| Formula | Symmetry | Case | Theory | Remark | Orientationally averaged electronic relative permittivity ε_r,∞ | Directionally averaged long-wavelength refractive index |
|---|---|---|---|---|---|---|
| Ca2Bi2O7 | C2/m | constrained to the Ca2V2O7 lattice | DFT-PBEsol | doubtful | 5.550 | 2.356 |
| ordered In0.2Al0.8Sb | I-4m2 | -2.4% biaxial strain in (001), no Poisson relaxation | DFT-PBEsol | doubtful | 12.26 | 3.502 |